L12 AgPt3 (Pm-3m) by r2SCAN meta-GGA => density of states within about 0.4 eV of the Fermi energy 0.820 states/eV per atom, G_VRH 67.92 GPa, Young's modulus (Voigt–Reuss–Hill average) 185.0 GPa, mixing energy relative to Pt and Ag in the Fm-3m structure 4.995 meV per atom, ν_VRH 0.362, longitudinal sound speed in the polycrystalline material 4.134 km/s
VAsO5 (P-1, #2), two-dimensional crystal, 2 layers by LDA+U => electron affinity χ 7.02 eV
GeSb2Se4 (R3m, #160), two-dimensional crystal, 2 layers by DFT-LDA => energy of cleavage 0.38 J/m^2
PdNiGeSi (P21/m), (010) surface, 5.1 Å film by r2SCAN meta-GGA => work function 4.55 eV
WGeSi (110) surface (I4mm, #107), 9.3 Å film by DFT (PBE) => work function 4.37 eV
CuPt-ordered GaAlAs2 (11-20) surface, 6.1 Å film by HSEsol => calculated electronic band gap 0.89 eV
tetragonal SnO, two-dimensional crystal, 4 layers by PBE+D3(BJ) => mean NN distance 2.245 angstrom, out-of-plane distance between the outermost atoms 16.72 angstrom, mean interlayer distance 4.790 angstrom
KBiS2 (R-3m, #166), V(Bi)^× defect, 28-atom cell by LAK => total spin magnetic moment of the cell 3 μB, maximum local spin moment 0.147 μB
MnP-type PdSi (010) surface (Pnma, #62), 5.2 Å film by r2SCAN meta-GGA => density of states within about 0.2 eV of the Fermi energy 0.368 states/eV per atom
γ-TiAl (P4/mmm), (110) surface, 6.0 Å film by DFT (PBE) => density of states within about 0.2 eV of the Fermi energy 1.314 states/eV per atom
Ba3ZrHf2O9 (P4/mmm, #123), Fe(Hf) defect, 1 in 4 by PBEsol+U => calculated E_LUMO − E_HOMO 0.000 eV
WSeTe (Pm), neutral W vacancy (next to 5 Se and 1 Te), 24-atom cell, from the pure elements by rev-vdW-DF2 => defect formation enthalpy ΔH_f 3.53 eV
Li2PdO2 (010) surface (Immm, #71), 5.7 Å film by CHGNet 0.3.0 (machine-learned potential) => γ_surf 0.42 J/m^2
CuAl5 (Cmmm), Li substituting for Cu, 1 in 6 by DFT (PBEsol) => density of states within about 0.4 eV of the Fermi energy 0.354 states/eV per atom
ReSSe (P-3m1, #164) by PBE+D3(BJ) => lattice constant a 3.156 angstrom, cell parameter along the c axis 12.46 angstrom, calculated density 9.181 g/cm³, mean NN distance 2.434 angstrom, mean interlayer distance 6.232 angstrom
theta-CuGa2, Pt(Cu) defect, 1 in 8 by DFT (PBE) => density of states within about 0.4 eV of the Fermi energy 0.258 states/eV per atom
SnSi3Ge4 (P3m1), Al substituting for Sn, 1 in 4 by r2SCAN meta-GGA (remark: doubtful: it includes the strain energy of another functional's geometry) => ΔE_sub -0.42 eV
WMoN2 (100) surface (Imm2, #44), 4.3 Å film by DFT (PBE) => work function 4.29 eV
InGa3P2As2 (Cm, #8) by SevenNet-l3i5 (machine-learned potential) => atomic volume 23.6 Å³/atom
BaSrZn2Ge2 (P-6m2, #187), La(Ba) defect, 1 in 4 by DFT (PBE) => density of states within about 0.4 eV of the Fermi energy 0.429 states/eV per atom
SiSn (11-20) surface (P3m1, #156), 8.5 Å film, hydrogen-capped by r2SCAN meta-GGA => VBM depth below vacuum 4.75 eV
Fe6PtNi (P4/mmm, #123), V(Fe)^× defect (next to 8 Fe), 32-atom cell, from the pure elements by rev-vdW-DF2 (remark: doubtful: it includes the strain energy of another functional's geometry) => defect formation enthalpy ΔH_f 1.82 eV
monoclinic AlNbO4 (100) surface, 17.4 Å film by vdW-DF-cx (remark: doubtful: it includes the strain energy of another functional's geometry) => γ_surf 1.63 J/m^2
NbW3Se8 (P-6m2), neutral W-on-Se antisite (site 2 of 4), 36-atom cell, from the pure elements by rVV10 => defect formation enthalpy ΔH_f 5.22 eV